At the r2SCAN+rVV10 level, trigonal ScInSe3 [P-3m1, #164] shows a D_calc of 4.86 g/cc, an energy above the convex hull of competing phases of 46 meV atom⁻¹ and a cohesion energy of 4.27 eV atom⁻¹. According to HSE06, Ni2HfO3(O2) [Pnnm] has a formation energy of -1.97 eV atom⁻¹. At the r2SCAN level, monoclinic Sr6Nb4O15 [C2/c, #15] shows a calculated bandgap of 0.00 eV. According to r2SCAN, rhombohedral CuGa3O6 [R3, #146] (remark: the magnetic order is undecided) has a magnetic moment per atom of 0.20 μ_B/atom. At the r2SCAN+rVV10 level, orthorhombic RhNb2O7 [C2221, #20] (remark: the magnetic order is undecided) shows a magnetic moment per atom of 0.10 μ_B/atom. According to r2SCAN, tetragonal YFe4Al8 [I4/mmm, #139] has a D_calc of 4.62 g/cc, an energy above the convex hull of competing phases of -28 meV atom⁻¹, a cohesion energy of 4.34 eV atom⁻¹ and a density of states at the Fermi level of 0.48 per eV per atom. At the HSE06 level, cubic MgNb2N4 [Fd-3m, #227] shows a calculated bandgap of 0.86 eV. At the r2SCAN+rVV10 level, monoclinic CuHfTaTe5 [C2/m, #12] shows a formation energy of -0.54 eV atom⁻¹. At the r2SCAN level, the (01-12) surface of Ti3N2 [R-3c] shows a surface energy of 2.27 J m-2. According to r2SCAN, rhombohedral Fe4GeO8 [R3m, #160] has a volume per atom of 10.8 Å³ per atom. According to r2SCAN, orthorhombic ZnAuF3 [Pmma, #51] has a magnetic moment per atom of 0.00 μ_B/atom. At the r2SCAN level, Ba3Ru2P4 [C2/c] shows a D_calc of 5.19 g/cc, an energy above the convex hull of competing phases of 47 meV atom⁻¹, a cohesion energy of 4.69 eV atom⁻¹ and a density of states at the Fermi level of 0.25 per eV per atom.